| crystal | space group | case | method | remark | result |
|---|---|---|---|---|---|
| InPbS | R-3m | 3 GPa | DFT (LDA) | - | density of states within about 0.2 eV of the Fermi energy 0.523 states/eV per atom |
| MnCo6Pt | P4/mmm | under biaxial strain of +0.75% in the (100) plane | DFT (r2SCAN) | - | density of states within about 0.2 eV of the Fermi energy 0.823 states/eV per atom; spin polarization near the Fermi level -63.40 %; maximum spin magnetic moment on a single atom 3.283 μB |
| CuMnP | P-62m | - | DFT (r2SCAN) | - | density of states within about 0.2 eV of the Fermi energy 0.483 states/eV per atom; spin polarization near the Fermi level 10.39 %; maximum spin magnetic moment on a single atom 2.891 μB |
| MoHg6 | Fm-3m | - | vdW-DF | doubtful | density of states within about 0.2 eV of the Fermi energy 0.237 states/eV per atom |